Calculated properties

Y6Rh5Pd in Cmmm, (010) surface, 14.4 Å film by hybrid DFT (HSE06) → calculated electronic band gap 0.00 eV